InGaZnO$_4$ (amorphous, quench rate = 270 K/ps), Zn atom (bonded to 4 O; 2.84 Å from the defect) at interstitial H (charge +1; as a hydroxyl; nearest metals Zn at 2.6 Å, Ga at 2.7 Å, In at 2.7 Å, Zn at 2.7 Å and Zn at 2.8 Å) by HSE06 on r²SCAN geometries (remark: such values missed their lab check; a learned potential made the glass) => quadrupole coupling C_Q of ⁶⁷Zn 22.1 MHz